Pd5Ge (space group C2/m) by r2SCAN meta-GGA → lowest optical phonon frequency at Γ (imaginary shown as negative) 68.44 1/cm
AlZn2Ti (space group P4/mmm) by PET-OMAD-S (machine-learned potential) → lowest optical phonon frequency at Γ (imaginary shown as negative) 148.1 1/cm
CsO4Br (space group F-43m) by r2SCAN meta-GGA → lowest optical phonon frequency at Γ (imaginary shown as negative) 19.76 1/cm
Sr2BaI6 (space group R-3m) by rVV10 → lowest optical phonon frequency at Γ (imaginary shown as negative) 17.49 1/cm
Al3Ir2 (space group P-3m1) by r2SCAN meta-GGA → lowest optical phonon frequency at Γ (imaginary shown as negative) 132.7 1/cm
Ir2PdZn3 (space group Cmmm) by DFT (PBEsol) → lowest optical phonon frequency at Γ (imaginary shown as negative) 50.48 1/cm
cadmium diarsenide (CdAs2) (space group I4122), -4.5% biaxial strain in the (110) plane, other dimensions held by optPBE-vdW → lowest optical phonon frequency at Γ (imaginary shown as negative) 32.14 1/cm
vanadium pentafluoride (VF5) (space group P4/n), at 6 GPa by vdW-DF2 → lowest optical phonon frequency at Γ (imaginary shown as negative) 117.1 1/cm
thallous selenide (Tl2Se) (space group P-3m1) by DFT (PBEsol) → lowest optical phonon frequency at Γ (imaginary shown as negative) 54.41 1/cm
La2SeF2Cl2 (space group R-3m), -1.2% uniaxial strain along [1-100] by rVV10 → lowest optical phonon frequency at Γ (imaginary shown as negative) 54.27 1/cm
CuTe (space group P42/mnm) by HSE06 hybrid DFT → lowest optical phonon frequency at Γ (imaginary shown as negative) 22.39 1/cm
CaIr2SiPb (space group I4mm) by HSE12s → lowest optical phonon frequency at Γ (imaginary shown as negative) 103.3 1/cm
tin(IV) selenide (SnSe2) (space group R-3m), at 1.5 GPa by vdW-DF3-opt1 → lowest optical phonon frequency at Γ (imaginary shown as negative) 102.2 1/cm
ZnMg2C3N6 (space group C2/m), at 16 GPa by PET-MAD-S 1.6 (machine-learned potential) → lowest optical phonon frequency at Γ (imaginary shown as negative) 152.3 1/cm
SrCaSb (space group I4/mmm), at 2 GPa by LDA+SOC → lowest optical phonon frequency at Γ (imaginary shown as negative) 65.99 1/cm
germanium diarsenide (GeAs2) (space group Pa-3) by HSE06 hybrid DFT → lowest optical phonon frequency at Γ (imaginary shown as negative) 59.31 1/cm
C49 titanium disilicide by PET-OMat-S (machine-learned potential) → lowest optical phonon frequency at Γ (imaginary shown as negative) 180.9 1/cm
TlCdF6 (space group P-1) by r2SCAN+D3(BJ) → lowest optical phonon frequency at Γ (imaginary shown as negative) 98.75 1/cm
GeSb2STe3 (space group R3m) by rVV10 → lowest optical phonon frequency at Γ (imaginary shown as negative) 30.84 1/cm
In2Sb2S3Se3 (space group R3m) by r2SCAN+D3(BJ) → lowest optical phonon frequency at Γ (imaginary shown as negative) 18.41 1/cm
Sn3TiS3Se5 (space group P3m1) by rVV10 → lowest optical phonon frequency at Γ (imaginary shown as negative) -26.11 1/cm
In2AlP2Sb (space group P-3m1) by PET-MAD-S 1.6 (machine-learned potential) → lowest optical phonon frequency at Γ (imaginary shown as negative) 55.26 1/cm
PtLaGe2Si (space group I4mm) by DFT (PBEsol) → lowest optical phonon frequency at Γ (imaginary shown as negative) 89.66 1/cm, phonon resistivity ρph perpendicular to c at T = 300 K 14.60 μΩ cm, ρc (phonon-limited, 300 K) 40.35 μΩ cm, electron-phonon coupling constant λ 0.344, electronic mean free path at T = 300 K 10.56 nm
GaAlSc6Si4 (space group C2/m), +0.8% biaxial strain in the (001) plane by DFT (PBEsol) → lowest optical phonon frequency at Γ (imaginary shown as negative) 98.25 1/cm